monoclinic Ni₇CoSi₃Ge (Pm), [001] axis strained by +2.4%, remaining dimensions unchanged by RPBE → DOS within ~0.4 eV of EF 0.465 states/eV per atom
MgNi2P (Pnma), +1% uniaxial strain along [001] by DFT (PBE) → DOS within ~0.4 eV of EF 0.384 states/eV per atom
orthorhombic TiZr₂MoSi₈ (Amm2), in the HfZr₂TiSi₈ lattice by r2SCAN meta-GGA → DOS within ~0.4 eV of EF 0.433 states/eV per atom
hexagonal W₃NbS₈ (P-6m2) by RPBE → DOS within ~0.4 eV of EF 0.187 states/eV per atom
VTaC2 (P-6), +1.2% biaxial strain in the (11-20) plane by DFT (PBEsol) (remark: doubtful: the average over energy may be far from the value at the Fermi level itself, and can even change the other way) → DOS within ~0.4 eV of EF 0.513 states/eV per atom
Hf2ZrTiSe8 (P-3m1), -1.2% biaxial strain in the (0001) plane by optB88-vdW → DOS within ~0.4 eV of EF 0.192 states/eV per atom, strain energy 3.097 meV atom⁻¹, mean in-plane normal stress in the tension-positive convention -1.626 GPa
cubic AgIrO₃ (Fd-3m) by DFT (PBE) → DOS within ~0.4 eV of EF 0.669 states/eV per atom
trigonal Pb₃Ge₁₃ (P3m1) by r2SCAN+SOC → DOS within ~0.4 eV of EF 0.144 states/eV per atom
trigonal AgPtRu₂ (P3m1), +1.5% biaxial strain parallel to (0001) by r2SCAN meta-GGA → DOS within ~0.4 eV of EF 0.688 states/eV per atom, mean in-plane normal stress in the tension-positive convention 6.819 GPa
Co2PtPd (Pmmm), no spin by DFT-LDA → DOS within ~0.4 eV of EF 2.289 states/eV per atom
SnReS3Se (P3m1) by optB88-vdW → DOS within ~0.4 eV of EF 0.426 states/eV per atom
orthorhombic Co₂RuNb (Pmm2) by DFT (PBEsol) → DOS within ~0.4 eV of EF 1.071 states/eV per atom
tetragonal PdPtFe₂ (P4/mmm), (001)-layered antiferromagnetic order by DFT (PBE) → DOS within ~0.4 eV of EF 0.971 states/eV per atom, maximum local spin moment 2.997 μB, ΔE relative to the FM-initialized calculation 42.21 meV per Fe atom
orthorhombic perovskite RuSrO₃, +2.4% biaxial strain parallel to (100) by DFT (PBE) → DOS within ~0.4 eV of EF 0.851 states/eV per atom
monoclinic Ti₂TaHf₃N₆ (C2/m), -1.5% biaxial strain parallel to (001) by DFT (PBEsol) → DOS within ~0.4 eV of EF 0.394 states/eV per atom, strain energy 9.476 meV atom⁻¹, mean in-plane normal stress in the tension-positive convention -9.669 GPa
trigonal SnIn₂Cu₉ (P-3m1) by SCAN → DOS within ~0.4 eV of EF 0.266 states/eV per atom
Ti₂LiO₄ spinel, under biaxial strain of +4.5% in the (001) plane, other dimensions fixed by DFT (PBE) → DOS within ~0.4 eV of EF 0.376 states/eV per atom, strain energy 36.16 meV atom⁻¹, mean in-plane normal stress in the tension-positive convention 11.17 GPa
hexagonal ReMoW₂S₈ (P-6m2), P = 0.5 GPa by GFN1-xTB (tight binding) (remark: doubtful: it relaxed to a cell whose proportions differ from the given one's by over 8%) → DOS within ~0.4 eV of EF 0.235 states/eV per atom
orthorhombic NiCo₃Si₈ (Cmmm) by RPBE → DOS within ~0.4 eV of EF 0.284 states/eV per atom
rhombohedral V₂Ti₂Ta₃C₇ (R-3m), +0.75% biaxial strain parallel to (11-20) by DFT (PBEsol) → DOS within ~0.4 eV of EF 0.359 states/eV per atom, strain energy 2.269 meV atom⁻¹, mean in-plane normal stress in the tension-positive convention 4.845 GPa
AlB2Sb3 (P-6m2) by r2SCAN+D4 → DOS within ~0.4 eV of EF 0.309 states/eV per atom
hexagonal Co₆MgGe₆ (P6/mmm) by DFT-LDA → DOS within ~0.4 eV of EF 0.622 states/eV per atom
hexagonal Ni₆ScAsP₃ (P-6m2), -2.4% axial strain in the [0001] direction by DFT (PBE) → DOS within ~0.4 eV of EF 0.565 states/eV per atom, strain energy 4.045 meV atom⁻¹, stress along the uniaxial loading direction (positive for tension) -3.787 GPa
cubic Ni₂FeO₄ (Fd-3m), under biaxial strain of +1.5% in the (001) plane, other dimensions fixed by WC (remark: doubtful) → DOS within ~0.4 eV of EF 0.797 states/eV per atom, strain energy 6.091 meV atom⁻¹, mean in-plane normal stress in the tension-positive convention 6.842 GPa
trigonal Mo₂W₂TaC₅ (P3m1), P3m1 configuration, 7% heteroatomic pairs by r2SCAN meta-GGA → DOS within ~0.4 eV of EF 0.283 states/eV per atom
trigonal NbWSe₄ (P-3m1) by GFN1-xTB (tight binding) → DOS within ~0.4 eV of EF 0.546 states/eV per atom
trigonal In₃Ag₅Au₄ (P3m1) by r2SCAN meta-GGA (remark: doubtful) → DOS within ~0.4 eV of EF 0.240 states/eV per atom
orthorhombic VBi₂TaO₁₀ (Amm2) by DFT (PBE) (remark: doubtful) → DOS within ~0.4 eV of EF 0.124 states/eV per atom
TaTiO4 (P-421m), on the lattice of TaNbO4 by DFT-LDA (remark: doubtful) → DOS within ~0.4 eV of EF 0.463 states/eV per atom
filled skutterudite Os₄EuSb₁₂, +1% axial strain in the [111] direction by DFT (PBE) (remark: doubtful) → DOS within ~0.4 eV of EF 0.567 states/eV per atom, spin polarization near the Fermi level 27.69 %
monoclinic Cu₅In₃O₄ (Cm), P = 1.5 GPa by r2SCAN meta-GGA (remark: doubtful) → DOS within ~0.4 eV of EF 0.179 states/eV per atom
In6GaP5As2 (I4mm) by DFT (PBEsol) → DOS within ~0.4 eV of EF 0.440 states/eV per atom